Calculated properties

## InTe (indium(II) telluride) (R3m), two-dimensional (2D) nanosheet, 1 layer thick
r²SCAN+D3(BJ) results
electron affinity χ: 3.76 eV

## LaYO3 (lanthanum yttriate) (P3m1), (11-20) face, 3.8 Å thick film
PBEsol results
electron affinity χ: 1.51 eV

## epsilon-molybdic oxide, two-dimensional (2D) nanosheet, 3 ML
PBEsol results
electron affinity χ: 6.81 eV
expt.: MoO3 (Pnma): electron affinity = 6.4 eV

## LaTaO4 (lanthanum orthotantalate) (Cmc21), (010) face, 22.0 Å thick film
PBEsol results
electron affinity χ: 3.04 eV

## matlockite-type SrFBr(100) surface (P4/nmm), 4.2 Å thick film
HSE06@PBE results
electron affinity χ: 1.98 eV

## WSSe, two-dimensional (2D) nanosheet
r2SCAN results
remark: doubtful
electron affinity χ: 3.49 eV

## Cs2NiO2 (I4/mmm), (110) surface, 9.2 Å film
PBEsol results
electron affinity χ: 2.77 eV

## Mg2Si (dimagnesium silicide) (Fm-3m), (111) face, 11.0 Å thick film
HSE06@PBE results
electron affinity χ: 2.57 eV

## In2GaSb3(11-20) surface (P3m1), 9.0 Å thick film
PBEsol results
electron affinity χ: 3.95 eV

## FeAsS (iron arsenide sulfide) (P21/c), (010) face, 14.0 Å thick film
r2SCAN results
remark: doubtful
electron affinity χ: 4.68 eV

## In5P4As(100) surface (Imm2), 6.4 Å thick film
r2SCAN results
electron affinity χ: 4.45 eV

## BiSb3Se3Te3 (Cm), two-dimensional (2D) nanosheet, 2 ML
r²SCAN+D4 results
electron affinity χ: 4.73 eV

## Ga5AsSb4(010) surface (Cm), 8.5 Å thick film
r²SCAN+rVV10 results
electron affinity χ: 3.98 eV

## Zn3SSe2 (P3m1), (11-20) surface, 6.0 Å film
PBE results
electron affinity χ: 3.75 eV

## Pb4SnSe5(010) surface (R-3m), 4.3 Å thick film
HSE06 results
electron affinity χ: 3.12 eV

## Ta2O5 (tantalum(V) oxide) (Pmmn), (010) face, 19.7 Å thick film
PBE results
electron affinity χ: 4.53 eV
expt.: Ta2O5 (phase not stated): electron affinity = 3.3 eV